PBE+U run on Gd3Cu8In [No. 194] finished: total magnetic moment per atom = 1.89 μB per atom